Computed values

h-BN, O-N pair (ON–NB), at the measured lattice, charge 0, spin 1/2, about Cs symmetry, nucleus: B with 3 N at 1.44 to 1.45 Å, 3.25 Å from the atom with the most spin | DD-PBE0 on HSE06 geometries | ¹¹B Fermi contact term A_iso: -0.06 MHz | dipolar hyperfine coupling T of ¹¹B (A∥ = a_iso + 2T): 0.61 MHz | nuclear quadrupole coupling constant of ¹¹B: 3.74 MHz | atomic spin population (Voronoi partitioning): 0.001 electrons